[DFT-LDA] Hf3ZrSe2S2Te4 (Cm) (remark: doubtful: it includes the strain energy of another functional's geometry): mixing energy relative to Hf3ZrSe4Te4 and Hf3ZrS4Te4 in the Cm structure = 1.060 meV atom⁻¹
[MACE-MPA-0 (machine-learned potential)] Hf3ZrSe3STe4 (Cm) (remark: doubtful: it includes the strain energy of another functional's geometry): mixing energy relative to Hf3ZrSe4Te4 and Hf3ZrS4Te4 in the Cm structure = -1.768 meV atom⁻¹